1. PbSnSSe (C2/m): GGA-PBEsol ΔH_f -0.50 eV per atom
2. PtMo3Nb3Ta (Pmmm, no. 47): HSE computed bandgap 0.00 eV
3. InAl4P3As2 (Imm2), -3.6% biaxial strain in the (001) plane, other dimensions held: SevenNet-l3i5 (machine-learned potential) (remark: without LO-TO splitting) highest Γ-point phonon frequency 462 cm^-1
4. ZnRh2Ba2 (R-3m, no. 166): AM05 (remark: doubtful) N(E) within ~0.2 eV of E_F 0.678 states/eV per atom
5. Mo2PtNi (Cmmm): HSE (remark: doubtful: it includes the strain energy of another functional's geometry) ΔH_f -0.04 eV per atom
6. NaAlSe2 (P-3m1): BEEF-vdW (remark: without LO-TO splitting) highest Γ-point phonon frequency 381 cm^-1
7. CrNb3C4 (Pm-3m, no. 221), -1% (001) biaxial strain: HSE frequency of the lowest Γ-point optical mode (negative values denote imaginary frequencies) 203.2 cm^-1
8. ordered CrTe0.75Se1.25 (R3, no. 146): LDA+SOC net spin moment 0.79 μ_B/atom
9. Pt3Nb2Ta (P4/mmm, no. 123): HISS computed bandgap 0.00 eV
10. AlMn (Pm-3m, no. 221): HSE net spin moment 1.84 μ_B/atom
11. NaBO2 (Cmc21), -3% uniaxial strain along [010]: HSE distance from sodium to the furthest atom in its first coordination sphere 2.394 Å, ⟨ε_⊥⟩ 1.852 %
12. ordered Sn0.25Si0.75 (Pmma, no. 51): PET-OMat-S (machine-learned potential) atomic volume 23.7 Å^3/atom
13. ordered Mg0.5Zn1.5Pd (P6/mmm, no. 191): HSEsol frequency of the lowest Γ-point optical mode (negative values denote imaginary frequencies) 30.74 cm^-1
14. RhLaBN (P4/nmm, no. 129): GGA-PBEsol (remark: doubtful) ρ_ph(300 K) in the ab plane 16.16 μΩ-cm, electron-phonon coupling constant λ 0.294
15. Ru5WSi4 (P4/mmm, no. 123): r²SCAN (remark: doubtful) N(E) within ~0.2 eV of E_F 0.216 states/eV per atom
16. ordered GaAs0.25Sb0.75 (P-4m2, no. 115), lattice fixed to that of Al4AsSb3: r²SCAN computed minimum direct energy gap 0.185 eV [expt.: unstrained GaAs0.25Sb0.75 (alloy, F-43m): band gap 0.68 eV (polycrystal, 300 K, optical)]
17. PdP2O6 (Pmna): GGA-PBEsol static relative permittivity 5.0
18. Nb3TaN4O4 (Cm, no. 8): r²SCAN cell parameter a 13.05 Å, lattice parameter b 3.853 Å, cell length c 6.761 Å, ρ_calc 5.946 g/cc, ⟨d_NN⟩ 1.937 Å, angle β between the conventional lattice vectors a and c 107.8 deg
19. FeCa2O3 (Immm, no. 71): r2SCAN-L net spin moment 0.43 μ_B/atom
20. CaF2-type Ga2Pt, ε_[001] = +1%, uniaxial: HSE computed bandgap 0.00 eV [expt.: unstrained Ga2Pt (CaF2 type, Fm-3m): band gap 0 eV (a metal, no gap)]
21. Pt2Nb (Fd-3m, no. 227): SG4 N(E) within ~0.2 eV of E_F 1.077 states/eV per atom, Voigt–Reuss–Hill shear modulus 134.1 GPa, Young's modulus (Voigt–Reuss–Hill average) 345.4 GPa, C11 398.8 GPa, C12 208.4 GPa, C44 168.6 GPa
22. SrCaHf2N4 (P4mm), +0.8% biaxial strain in the (001) plane: r²SCAN strain along the (001) plane normal -0.710 %
23. ordered AlAs0.5Sb0.5 (C222, no. 21): GGA-PBEsol electron effective mass m* 0.21 mₑ
24. Ag2POF5 (Imm2), on the lattice of Ag2AsOF5: GGA-PBEsol frequency of the lowest Γ-point optical mode (negative values denote imaginary frequencies) -40.38 cm^-1, average electronic part of the relative permittivity 2.345, mean long-wavelength refractive index 1.531